First-principles data

[r2SCAN+rVV10] YAg(100) [Pm-3m] grown on LaOS(110) [Cmce]: shortest interatomic distance across the interface = 2.17 angstrom, interfacial dipole energy = 1.47 eV
[r2SCAN+rVV10 with HSE06 band edges] ZrSe2(0001) [P-3m1]/CsPbCl3(110) [Pm-3m]: Ev(ZrSe2) - Ev(CsPbCl3) = -0.853 eV, Ec(ZrSe2) - Ec(CsPbCl3) = -1.56 eV
[r2SCAN+rVV10 with HSE06 band edges] Bi2Te2Se(0001) [R-3m]/HfSe2(0001) [P-3m1]: Ev(Bi2Te2Se) - Ev(HfSe2) = 0.387 eV, Ec(Bi2Te2Se) - Ec(HfSe2) = -0.315 eV
[r2SCAN+rVV10 with HSE06 band edges] Fm-3m PbF2(111) on R-3m SnSb2Te4(0001): Ev(PbF2) - Ev(SnSb2Te4) = -2.43 eV, Ec(PbF2) - Ec(SnSb2Te4) = 2.78 eV
[r2SCAN with HSE06 band edges] TaSi2–InP(110) interface (remark: this method failed a lab check: a barrier's change between two contacts on one III–V crystal; this method failed a lab check: a barrier's change between two nitrides or other such compounds on Si or Ge): ΦBn = 0.317 eV, ΦBp = 1.02 eV
[r2SCAN+rVV10] Li(100) [Im-3m] grown on Nb5Si3(100) [I4/mcm]: interface separation energy = 2.21 J/m², shortest interatomic distance across the interface = 2.64 angstrom, ΔΦ (Li relative to Nb5Si3) = -1.40 eV
[r2SCAN+rVV10] Mo3Ga(110) [Pm-3n] grown on MgWO4(010) [P2/c]: shortest interatomic distance across the interface = 2.05 angstrom, interfacial dipole energy = 0.342 eV
[r2SCAN+rVV10] MgCN2(01-12) [R-3m] grown on CsPbF3(100) [Pm-3m]: interface separation energy = 0.604 J/m², shortest interatomic distance across the interface = 2.02 angstrom, interfacial dipole energy = 2.50 eV
[HSE06 with r2SCAN's spin-orbit shift] CH/GaGeTe heterobilayer: calculated bandgap of GaGeTe = 1.58 eV, calculated bandgap of CH = 4.32 eV
[HSE] CuPt-ordered GaAs0.5P0.5 in R3m: electron Fermi-surface complexity factor calculated with the HSE06 hybrid functional = 1.5, HSE06 conduction-band effective mass in the light-mass direction = 0.20 m0, HSE06 electron effective mass along the heaviest direction = 0.36 m0, smallest HSE06 direct gap between the first and second conduction bands near the band edge = 0.05 eV, assured Fermi surface complexity factor for electrons from HSE06 = 1, assured conduction-band density of states effective mass at the HSE06 level = 0.17 m0
[r2SCAN+rVV10] ZrC(100) [Fm-3m] grown on Ga(111) [Cmce]: interface separation energy = 1.89 J/m², shortest interatomic distance across the interface = 2.03 angstrom, ΔΦ (ZrC relative to Ga) = -0.269 eV
[r2SCAN with HSE06 band edges] Hf3Ga in contact with amorphous HfO2 (remark: a learned potential made the glass; doubtful): ΦBp = 4.26 eV
[HSE06 + spin-orbit coupling] In0.5625Ga0.4375As0.6875Sb0.3125/GaAsSb (Sb fraction 0.8125) interface, coherently strained to (001)-oriented In0.6875Ga0.3125As: Ec(GaAs0.1875Sb0.8125) - Ec(In0.5625Ga0.4375As0.6875Sb0.3125) = 0.525 eV, Ev(In0.5625Ga0.4375As0.6875Sb0.3125) - Ev(GaAs0.1875Sb0.8125) = -0.239 eV, calculated bandgap of In0.5625Ga0.4375As0.6875Sb0.3125 = 0.307 eV, calculated bandgap of GaAs0.1875Sb0.8125 = 0.593 eV
[r2SCAN+rVV10] Cu(111) [Fm-3m] grown on Mg3NF3(100) [Pm-3m]: shortest interatomic distance across the interface = 2.06 angstrom, interfacial dipole energy = 1.97 eV
[r2SCAN+rVV10] Fm-3m Pd(110) on Ia-3 Dy2O3(110): shortest interatomic distance across the interface = 2.05 angstrom, interfacial dipole energy = 2.12 eV
[HSE06 + spin-orbit coupling] AlAsP (P fraction 0.1875)/AlP interface, coherently strained to (001)-oriented GaAs: Ec(AlP) - Ec(AlAs0.8125P0.1875) = -0.354 eV, Ev(AlAs0.8125P0.1875) - Ev(AlP) = 0.281 eV, calculated bandgap of AlAs0.8125P0.1875 = 1.96 eV, calculated bandgap of AlP = 1.89 eV